First-principles data

According to r2SCAN+rVV10, a 2-atom Ti cluster on bare Si(100), with buckled dimers (p(2×2)) (lowest form found, unreacted with the surface) (remark: this method missed its lab check; may include a change of the surface itself; an atom lies within the surface; rests on an intact structure that is metastable against reacting with the surface; the flat form isn't level) has an Eb = [n E_adatom/slab − E_cluster/slab − (n − 1) E_slab]/n of -0.41 eV, a dissociation energy for loss of one atom as an isolated adatom of -0.82 eV, an E_form per atom (vs. bulk metal) of 0.20 eV and a cohesive energy per atom of the adsorbed cluster, including its bonding to the surface, vs. free atoms (positive = bound) of 4.68 eV. At the HSE06+D3(BJ)//r2SCAN+rVV10 level, an Ni_6 cluster adsorbed on the α-cristobalite SiO2(101) surface at a coverage of 4.9 single silanols/nm² (most stable configuration found, no reaction with the surface) (remark: the same calculation in r2SCAN+rVV10 missed its lab check; may include a change of the surface itself; rests on an intact structure that is metastable against reacting with the surface) shows an Eb = [n E_adatom/slab − E_cluster/slab − (n − 1) E_slab]/n of 1.38 eV, a cohesive energy per atom of the adsorbed cluster, including its bonding to the surface, vs. free atoms (positive = bound) of 2.03 eV and an energy to split into supported clusters of 4 and 2 atoms of 2.06 eV. According to r2SCAN+rVV10, Cu_4 cluster on TiN(111) with F at 100% of the next-layer N sites (most stable configuration found, no reaction with the surface) (remark: this method missed its lab check; an idealized termination) has an Eb = [n E_adatom/slab − E_cluster/slab − (n − 1) E_slab]/n of 1.67 eV, a dissociation energy for loss of one atom as an isolated adatom of 2.29 eV, an E_form per atom (vs. bulk metal) of 2.25 eV, a cohesive energy per atom of the adsorbed cluster, including its bonding to the surface, vs. free atoms (positive = bound) of 1.88 eV and an energy to split into supported clusters of 2 and 2 atoms of 1.95 eV.